First-principles data

[r²SCAN+rVV10] Au(111) on TaN-ended Ta2N(11−21) (ε-Fe2N structure): work of separation = 3.08 J m-2, Young contact angle θ_Y = 0 °, metal–substrate distance = 2.26 Å
[r²SCAN+rVV10 with HSE06 band edges] CuAlTe2 (110) (I-42d)/InP (110) (F-43m) heterojunction: valence band offset E_v(film) − E_v(substrate) = 0.415 eV, conduction band offset E_c(film) − E_c(substrate) = 1.14 eV
[r²SCAN+rVV10] BaSiF6 (11-20) (R-3m) deposited on WSe2 (0001) (P63/mmc): work of separation = 0.265 J m-2, minimum distance across the interface d_min = 3.01 Å, dipole potential step across the interface = 0.195 eV
[r²SCAN+rVV10 with HSE06 band edges] GaAs (110) (F-43m)/RbNdO2 (10-14) (R-3m) heterojunction (remark: 4f levels left out): valence band offset E_v(film) − E_v(substrate) = 1.82 eV, conduction band offset E_c(film) − E_c(substrate) = -1.66 eV
[r²SCAN+rVV10] SrTe (100) (Fm-3m) deposited on C (100) (Fd-3m): work of separation = 0.809 J m-2, minimum distance across the interface d_min = 2.21 Å
[r²SCAN+rVV10] TiN (100) (Fm-3m) deposited on Sb2TeSe2 (0001) (R3m) (remark: this method failed a lab check: work of separation): work of separation = 0.584 J m-2
[r²SCAN+rVV10 with HSE06 band edges] YPtSb (110) (F-43m)/TiS3 (10-1) (P21/m) heterojunction: valence band offset E_v(film) − E_v(substrate) = 0.975 eV, conduction band offset E_c(film) − E_c(substrate) = 0.531 eV
[r²SCAN+rVV10 with HSE06 band edges] KYS2 (0001) (R-3m)/CeO2 (111) (Fm-3m) heterojunction: valence band offset E_v(film) − E_v(substrate) = 2.29 eV, conduction band offset E_c(film) − E_c(substrate) = 2.06 eV